rev-vdW-DF2 predicts that H$_{2}$O* on tmm-precovered Ru(10-15) (2.2 tmm/nm²) (1.35 nm² cell, tmm: trimethylenemethane) (remark: the layer rearranges into a lower form than its reference; the search may have missed a lower arrangement of the layer) has a shortest O-Ru distance (adsorbate O, surface Ru) of 2.30 Å and a maximum O-H bond length within the adsorbate of 0.99 Å.